DFT (LDA) predicts that Ca2Zn3Al (P63/mmc) (remark: doubtful: it includes the strain energy of another functional's geometry) has an energy of formation of -0.3 eV per atom. DFT (LDA) gives a neutral vacant Rh site in PdRh2Se4 (I41/amd) (28-atom supercell, referenced to the pure elements) (remark: doubtful: it includes the strain energy of another functional's geometry) a defect formation energy of 2.1 eV.